DFT results

We ran Boltzmann equation in r2SCAN on monazite-type calcium selenate (P2₁/c, monoclinic) and found that its share of the lattice thermal conductivity that is tunnelling between modes at 300 K by the Boltzmann equation in r2SCAN is 27.80 %, its ratio of the best direction's lattice thermal conductivity to the worst's at 300 K by the Boltzmann equation in r2SCAN is 1.09, its lattice thermal conductivity in its worst direction at 300 K by the Boltzmann equation in r2SCAN is 1.59 W/(m K), its mean width of the phonons, as a share of their frequency, in r2SCAN at 300 K is 3.7 % and its mean lattice thermal conductivity in r2SCAN at 300 K is 1.65 W/(m K).

When Ac₃AlSe₆ (Cmc2₁, orthorhombic) is calculated with r2SCAN+rVV10, the lattice thermal conductivity along a at 300 K by the Boltzmann equation in r2SCAN is 1.84 W/(m K), the lattice thermal conductivity along b at 300 K by the Boltzmann equation in r2SCAN is 1.53 W/(m K), the lattice thermal conductivity along c at 300 K by the Boltzmann equation in r2SCAN is 2.04 W/(m K), the free path beyond which half of the heat is carried at 300 K by the Boltzmann equation in r2SCAN is 63.2 nm, the mean lattice thermal conductivity with one isotope of each element at 300 K by the Boltzmann equation in r2SCAN is 1.82 W/(m K) and the share of the heat-carrying phonons' scattering that is by four-phonon collisions at 300 K by the Boltzmann equation in r2SCAN is 4.6 %.

When TlHfTe₂ (P-3m1, trigonal) is calculated with G₀W₀@r2SCAN, the narrowing of the bands at the Fermi level by G0W0 from r2SCAN is 0.00 %, the occupied bandwidth by G0W0 from r2SCAN is 8.45 eV and the quasiparticle weight Z at the Fermi level by G0W0 from r2SCAN is 0.695.

We ran HSE06+D3 on Bi4In2S9 (P-3c1) and found that its theoretical least direct gap is 1.24 eV, its density is 6.09 g/cm³ and its energy above competing phases is 85 meV/atom.

When scheelite-type YAsO4 (I41/a) is calculated with r2SCAN+rVV10, the shear modulus is 80 GPa and the Young's modulus is 205 GPa.

When Nb₃Cr₃N (Fd-3m, cubic) is calculated with r²SCAN, the largest atomic moment is 1.08 μB, the magnetisation is 0.08 T and the size of the spin polarisation at Fermi level is 42 %.

When monoclinic copper germanium sulfide is calculated with DD-r2SCANH with spin-orbit coupling, the excess of the least direct gap over the band gap by DD-r2SCANH is 0.00 eV.

We ran HSE06 on Na3AgO2 (Ibam) and found that its theoretical least direct gap is 2.48 eV.

We ran r2SCAN+rVV10 on CdP₄ (cadmium tetraphosphide) (P2₁/c, monoclinic) and found that its lattice thermal conductivity along a at 300 K by the Boltzmann equation in r2SCAN is 0.97 W/(m K), its lattice thermal conductivity along b at 300 K by the Boltzmann equation in r2SCAN is 1.71 W/(m K), its lattice thermal conductivity along c at 300 K by the Boltzmann equation in r2SCAN is 1.43 W/(m K), its free path beyond which half of the heat is carried at 300 K by the Boltzmann equation in r2SCAN is 3.7 nm, its mean lattice thermal conductivity with one isotope of each element at 300 K by the Boltzmann equation in r2SCAN is 1.37 W/(m K) and its share of the heat-carrying phonons' scattering that is by four-phonon collisions at 300 K by the Boltzmann equation in r2SCAN is 18.6 %.

We ran HSE06 on aragonite-type lead carbonate and found that its formation energy is -1.40 eV per atom. As measured, it has a formation enthalpy of -699.1 kJ/mol, or -1.449 eV/atom (orthorhombic, 298 K).

When Ag₂CdSiTe₄ (I-4, tetragonal) (carriers: electrons) is calculated with HSE06 with spin-orbit coupling where it matters, at 300 K, the density-of-states mass of the electrons in HSE06 is 0.12 mₑ.

When CaPd2Au4 (I4/mmm) is calculated with the Boltzmann equation for a metal (r2SCAN, scaled by Ziman's formula, with PBEsol's spin-orbit correction), the phonon-limited resistivity at 77 K by Ziman's formula in r2SCAN, with any correction for spin-orbit coupling is 2.76 μΩ cm.

When the (201) surface of CaLa2Sb2 (P4/mbm) is calculated with r2SCAN+rVV10, the work function is 3.17 eV.

When SrCaTl (Pnma) is calculated with r²SCAN, the volume is 35.9 Å³ per atom.

We ran phonons alone in PBEsol, with the spins held in order, at 300 K on Fe₄Ni₅ (I4/mmm, tetragonal) and found that its phonon-limited resistivity at 300 K is 2.83 μΩ cm and its phonon-limited mean free path of electrons at 300 K is 48.6 nm.

We ran r²SCAN on antiperovskite Sr₃SnO (Pm-3m, cubic) and found that its shear modulus is 40 GPa and its Young's modulus is 95 GPa.